Simulation summary

Within DFT (r2SCAN), MnO₂ (P4₂nm, no. 102) (at 8 gigapascals) is found to have a change in cell volume of -2.888 %.